Simulation summary

| crystal | space group | system | method | remark | result |
|---|---|---|---|---|---|
| polar orthorhombic (Pca21) Hf0.75Zr0.25O2 with Gd on 6.25% of the cation sites and compensating vacancies on 1.56% of the O sites | - | fully relaxed, one Hf23Zr7Gd2O63 SQS, uniform switching through the tetragonal P4_2/nmc structure | LDA | the same calculation in r2SCAN+rVV10 missed its lab check; the tetragonal structure is distorted; real films switch at far lower fields | forward-switching intrinsic E_c, from the steepest gradient of the energy–polarization path 11.5 MV/cm; intrinsic coercive field from the maximum slope of the switching path, backward 8.8 MV/cm |
| bare germanium (001) wafer surface, 2×1 reconstructed | - | reaction GeH3SiH3(g) → GeH2SiH3* + H* (dissociative adsorption) at the two atoms of one dimer (bare Ge and bare Ge), surface supercell of 2.56 nm² | rev-vdW-DF2//r²SCAN+rVV10 | r2SCAN+rVV10 missed its lab check on barriers | surface reaction barrier from the adsorbed reactant, E_act 0.61 eV; ΔE‡ measured from the infinitely separated reactants 0.10 eV; backward reaction barrier 1.65 eV; overall energy barrier (largest rise from any state to a later one) 0.61 eV |
| otherwise clean AlAs(110) surface | - | reaction AsH3(g) + CH3* → AsH2* + CH4(g) (exchange with a surface group; the molecule's H atom bonds to the surface group's C atom, and the rest of the molecule stays on the surface) at a surface Al atom, H* on an As next to the site, 1.36 nm² cell | RPBE//r²SCAN+rVV10 | not checked against measurements | surface reaction barrier from the adsorbed reactant, E_act 0.99 eV; ΔE‡ measured from the infinitely separated reactants 0.74 eV; reverse activation energy from the adsorbed products 1.26 eV |
| substitutional Sn at the Si site 0.4 Å below the Sc-terminated ScSi(010) surface | - | setting with b > a > c | r²SCAN+rVV10 on rescaled rev-vdW-DF2 geometries | the same calculation in rev-vdW-DF2 missed its lab check on pure metals | substitution energy referenced to solid α-Sn and solid Si 0.39 eV |
| zinc-blende gallium arsenide | - | iron at an interstitial site, charge +2, spin 2, about C3v symmetry, nucleus: As with 4 Ga at 2.43 to 2.46 Å, 4.7 Å from the atom with the most spin, mean of 3 alike | HSE06 | the isotropic part lacks core polarization; in a test radical the isotropic part was over 25% off the all-electron value | isotropic part of the ⁷⁵As hyperfine interaction 2.67 MHz; ⁷⁵As dipolar hyperfine coupling A_dip (A∥ = A_iso + 2A_dip) 0.51 MHz |
| gas-phase dissociative ionization e⁻ + Ti(C5Me5)H3 → TiH3⁺ (rearranged) + C5Me5 + 2 e⁻ | - | - | ωB97M-V//ωB97X-D3(BJ) | not checked against measurements | thermochemical onset at 0 K 10.86 eV |
| amorphous Ga-Zn-O with Ga:Zn = 1:5 | - | Ga atom (bonded to 5 O; 3.64 Å from the defect) at interstitial H (charge -1; as H on metal; nearest metals Zn at 1.8 Å, Zn at 1.8 Å, Zn at 2.6 Å, Zn at 2.8 Å and Zn at 2.8 Å) | r2SCAN | such values missed their lab check; a learned potential made the glass; usually not the lowest form at this charge | ⁷¹Ga C_Q 9.9 MHz; η_Q 0.18 |
| Si2CN4 | Aea2 | interstitial W | G0W0 from r²SCAN + r²SCAN relaxation energies | a lower state may be missing; spin-orbit coupling matters here, and is left out; less sure for a partly filled d or f shell; an unsure finite-size correction; the host's gap may be too narrow; not converged with the cell's size; not checked against measurements | (2+/+) defect level above the top of the valence band 1.61 eV |
| zinc oxide (ZnO) | P6_3mc | wurtzite, equibiaxial tensile strain in the (0001) plane, out-of-plane stress relaxed | r2SCAN | on a k-mesh that may miss the band edges | computed bandgap under a biaxial strain of 0% 1.23 eV; computed bandgap under a biaxial strain of 0.8% 1.24 eV; computed bandgap under a biaxial strain of 2% 1.24 eV; computed bandgap under a biaxial strain of 4% 1.25 eV; computed bandgap under a biaxial strain of 5% 1.26 eV; computed bandgap under a biaxial strain of 5.5% 1.26 eV |
| elementary step Ta(CH3OH)(CH3O)4N(ad) → Ta(CH3O)4N(ad) + CH3OH(ad) on ε-TaN(10-11) terminated by N atoms | - | - | RPBE//rev-vdW-DF2 | this method puts whole depositions too far uphill | ΔE_rxn (species adsorbed separately) -1.38 eV |
| interstitial O in amorphous In-Ga-Zn oxide (In:Ga:Zn = 2:1:2) | - | mean over sites | HSE06 (relaxed in HSE06) + transition-state theory with r²SCAN prefactors | a learned potential made the glass; not checked against measurements; it may sooner change its charge at most sites; a lower hop is often missed | log10 of the lowest-barrier hop rate per second, charge 0, O-O bond passing to another pair of O, at 100 °C -5.9; log10 of the lowest-barrier hop rate per second, charge 0, O-O bond passing to another pair of O, at 250 °C -0.5; log10 of the lowest-barrier hop rate per second, charge 0, O-O bond passing to another pair of O, at 400 °C 2.6 |
| Si/Rh(110) | - | 1.6 Si/nm², most stable site | rev-vdW-DF2 | - | height h of Si above the top atoms of the bare surface 1.01 Å; shortest Si–Rh distance 2.33 Å; Bader charge of the silicon atom 0.58 e |
| amorphous In-Ga-O with In:Ga = 1:2 | - | 12 O atoms (those within 4 Å of the defect) at an O vacancy (charge +2; the missing O was bonded to 3 Ga; nearest metals Ga at 1.8 Å, Ga at 2.1 Å, Ga at 2.8 Å, In at 3.1 Å and Ga at 3.5 Å) | r2SCAN | not checked against measurements; a learned potential made the glass; without the cell's charged background, about 0.2 eV higher per unit of positive charge | mean initial-state chemical shift in O 1s binding energy with respect to the same sites in the defect-free host 0.14 eV |
| monoclinic hafnia | - | pair made of a strontium dopant on a hafnium site and a tantalum dopant on a hafnium site, ground-state structure at each charge state q | HSE06 | the supercell may bias an open shell's anisotropy; not checked against measurements | slope of the defect formation energy versus biaxial strain in the (001) plane (tensile positive) for charge state 0 -163 meV/%; dE_f/dε (uniaxial stress ∥ [100], tensile ε > 0, q = 0) -30 meV/% |
| amorphous Ga-Zn-O with Ga:Zn = 1:1 | - | O atom (bonded to 1 Ga and 2 Zn; 3.82 Å from the defect) at an O vacancy (charge +2; the missing O was bonded to 2 Ga and 1 Zn; nearest metals Ga at 2.0 Å, Ga at 2.1 Å, Zn at 2.5 Å, Ga at 3.3 Å and Ga at 3.4 Å) | r2SCAN | not checked against measurements; a learned potential made the glass; without the cell's charged background, about 0.2 eV higher per unit of positive charge; with the core hole its sign may differ | initial-state O 1s core-level binding energy shift relative to the O average in the defect-free film -0.51 eV; defect-induced initial-state shift in the O 1s binding energy of the same atom 0.00 eV |
| a-InGaZnO (In:Ga:Zn = 4:1:1) | - | O atom (bonded to 2 In, 1 Ga and 1 Zn; 2.51 Å from the defect) at interstitial H (charge -1; as a hydroxyl; nearest metals Zn at 2.4 Å, In at 2.5 Å, Zn at 2.7 Å, In at 2.8 Å and In at 3.0 Å) | r2SCAN | such values missed their lab check; a learned potential made the glass; it may ionize in a larger cell; metals trap two of the electrons, and in HSE06 such forms are almost never as stable as charge +1 | ¹⁷O quadrupolar coupling constant C_Q -1.79 MHz; η_Q 0.84 |
| a-InGaZnO (In:Ga:Zn = 1:1:2) | - | Zn atom (bonded to 4 O; 3.84 Å from the defect) at an O vacancy holding one H (charge -1; as H on metal; the missing O was bonded to 1 In, 1 Ga and 2 Zn; nearest metals In at 2.0 Å, Zn at 2.0 Å, Zn at 2.1 Å, Ga at 2.2 Å and Zn at 3.4 Å) | r2SCAN | such values missed their lab check; a learned potential made the glass; metals trap two of the electrons, and in HSE06 such forms are almost never as stable as charge +1 | electric quadrupole interaction constant C_Q(⁶⁷Zn) 24.7 MHz; η_Q 0.58 |
| α-quartz SiO2(0001) with 9.7 geminal silanols per nm² | - | etch step (*O)SiF3 + H(g) → *O• + SiHF3(g) (H• breaking the last Si-O back bond, from the Si side; once the site has reacted with 1 HF), 1.44 nm² cell | r²SCAN+rVV10 | so low a frequency is only rough | lower limit for the imaginary reaction-coordinate frequency of the activated complex 105 1/cm |
| periclase (magnesium oxide) | - | interstitial tin diffusion, path: the lowest for long-range travel, charge +4 | PBEsol | not checked against measurements | activation barrier for hopping 3.02 eV; volume of migration, defined as +∂E_m/∂p 9.0 Å³; rate of change of the diffusion barrier with equibiaxial tensile strain in the (001) plane, lowest value over orientations -480 meV/%; rate of change of the diffusion barrier with equibiaxial tensile strain in the (001) plane, highest value over orientations 57 meV/%; minimum strain derivative of the migration barrier over orientations, uniaxial stress along [110] (tensile strain positive) -266 meV/%; (∂E_m/∂ε)_max over orientations, uniaxial stress along [110], tension positive 35 meV/% |
| adsorbate-free AlN(11-20) | - | reaction B(C2H5)3(g) → B(C2H5)2* + C2H5* (dissociative adsorption; B(C2H5)2 goes to the N atom and C2H5 to the Al atom) at two bonded surface atoms (bare Al and bare N), simulation cell of area 1.07 nm² | r²SCAN+rVV10 | charges from the smooth valence density | Bader partial charge q of the N reaction center in the transition state -2.40 e; Bader partial charge q of the Al reaction center in the transition state 2.40 e; Bader partial charge q of the B reaction center in the transition state 1.98 e; Bader partial charge q of the C reaction center in the transition state -0.66 e |
| NiSi | Pnma | C-N pair (C off-centre on a vacant Ni site and N off-centre on a vacant Ni site), MnP type structure, 96-site supercell, 2.80 Å apart, on lattice sites 2.65 Å apart, sharing no host neighbours, C beside 4 Si, N beside 3 Si and 1 Ni | RPBE on rescaled r²SCAN geometries | not checked against measurements; may include binding to the vacancies beside the guests; the interaction reaches far, so further shells and periodic images may matter | binding energy of the complex (positive if association is favoured) 1.149 eV |
| the aqueous cleavage of the Zr-O bond of Zr(OH)3-OZr(OH)3 (a cluster model of ZrO2) by water | - | 3 further explicit waters, in pure water, hydrolysis | ωB97M-V/SMD//B3LYP-D4 | this method missed its lab check; the metal has fewer neighbors than in many solids, so may react far more easily than its film; the metal may hold too few waters; ωB97M-V's barriers on metals are below measured ones; forms with a further bridge, which can be much lower, were left out | ΔG‡(25 °C, largest rise from reactants or any earlier minimum) 52.9 kJ/mol; common logarithm of the transition-state theory (TST) rate per bond per second in pure water at 25 °C 3.5 |
| Al2O3(0001) (α phase, bare surface) | - | band of the symmetric Si-C stretch of CH3 bonded to Si (one mode per cell) at the reacting site after the step SiMe2(NMe2)2 → SiMe2(NMe2)* + NMe2*, simulation cell of 1.4 nm² | rev-vdW-DF2 | such values missed their lab check in r2SCAN+rVV10; other bonds also changed, which the equation doesn't show; the product may have lower forms | harmonic vibrational wavenumber ν̃ 687 1/cm |
| wurtzite gallium nitride | - | pair made of a boron dopant on a gallium site and fluorine at an interstitial site, charge 0, spin 1/2, about Cs symmetry, nucleus: B with 1 F at 1.38 Å and 3 N at 1.62 to 1.63 Å, part of the defect, 3.38 Å from the atom with the most spin | HSE06 | in a test radical the isotropic part was over 25% off the all-electron value | isotropic hyperfine parameter a for ¹¹B 8.43 MHz; dipolar hyperfine coupling T of ¹¹B (A∥ = a_iso + 2T) 2.56 MHz |
| the reaction Ru(cod)(CO)3* → Ru(cyclo[CCH2CH2CHCHCH2CH2CH])(CO)3* + H* on Ru(0001) precovered with 7.5 CO per nm² | - | 1.59 nm² cell, cod: 1,5-cyclooctadiene | harmonic transition-state theory on optB88-vdW//rev-vdW-DF2 | the same calculation in rev-vdW-DF2 missed its lab check on clean surfaces' barriers; a ligand is bound by another atom than usual; may be too fast, as any rise to the separated fragments isn't counted | log10 of the rate constant of the forward reaction in s⁻¹ at 200 °C 6.6; log10 of the rate constant of the forward reaction in s⁻¹ at 300 °C 7.6; log10 of the rate constant of the forward reaction in s⁻¹ at 400 °C 8.4 |
| Al2O3/Al0.25Ga0.75N(0001) interface | - | O vacancy (charge +2; 3.0 Å into the amorphous Al2O3 from the interface at the Ga face (0001) of Al0.25Ga0.75N; nearest its centre are O at 2.0 Å, Al at 2.1 Å and O at 2.3 Å) in a stack | PBEsol on HSE06 geometries | atoms' shifts narrowly missed their lab check; one small model of the interface; the glass has partly ordered | initial-state O 1s BE shift due to the defect for the atom with the higher of 2 distinct values 2.8 Å from its center 1.15 eV; initial-state ΔBE(O 1s) due to the defect (single atom, lower ΔBE of 2 site types 2.9 Å from defect center) 0.60 eV; initial-state O 1s BE shift due to the defect for the atom with the higher of 2 distinct values 2.9 Å from its center 0.70 eV; initial-state Al 2p binding energy shift due to the defect, for a single atom 3.0 Å from the defect centre 0.79 eV; initial-state Al 2p binding energy shift due to the defect, for a single atom 3.2 Å from the defect centre 1.00 eV |
| nickel disilicide (NiSi2) | Fm-3m | copper dopant on a nickel site | RPBE on r²SCAN geometries | not checked against measurements | Cu impurity formation energy, referenced to bulk Cu and bulk Ni 1.77 eV |
| antipolar orthorhombic (Pbca) Hf0.75Zr0.25O2 doped with 6.25 cat.% Al, charge-compensated by oxygen vacancies on 1.56% of the O sites | - | σ = 0, single SQS configuration, Hf23Zr7Al2O63 | HSE06 on r²SCAN+rVV10 geometries | not checked against measurements | energy relative to the polar o-phase (Pca2_1) 5.7 meV per formula unit |
| amorphous Ga-Zn-O with Ga:Zn = 5:1 | - | O atom (bonded to 3 Ga; 3.67 Å from the defect) at an O vacancy (charge +2; the missing O was bonded to 3 Ga; nearest metals Ga at 1.8 Å, Ga at 2.0 Å, Ga at 2.4 Å, Ga at 3.2 Å and Ga at 3.2 Å) | LAK on r²SCAN geometries | such values missed their lab check; a learned potential made the glass | ¹⁷O quadrupolar coupling constant C_Q 5.00 MHz |
| titanium disilicide (TiSi2) | Cmcm | aluminum diffusion by exchange with a vacancy, on the Si site, paired with a V_Si, axes a < c < b | r2SCAN | - | net Bader charge of the Al atom in the transition state 1.16 e; Al magnetic moment at the saddle point 0 μ_B; saddle-point relaxation volume -2.7 Å³; minimum Al-Si distance at the transition state 2.51 Å; minimum Al-Ti distance at the transition state 2.69 Å |
| β-Si3N4(0001) with 6.0 NH2 and 6.0 NH per nm² | - | band of the antisymmetric N-C stretch of CH3 bonded to N (one mode per cell) at the reacting site after the step N-H* + SiMe3(NMe2) → N-SiMe2(NMe2)* + CH4, 1.5 nm² cell | PBEsol | the product may have lower forms | mean bond length ⟨r⟩ of the stretching bonds 1.447 Å |
| addition reaction Mo((CH3)3CN)2(N(CH3)2)2 + N2H4 → Mo((CH3)3CNH)((CH3)3CN)(N(CH3)2)2(NH2NH) in the gas phase | - | - | PBE0-D3(BJ)//ωB97X-D3(BJ) | not checked against measurements | ΔH_rxn at 298 K 17.9 kJ/mol |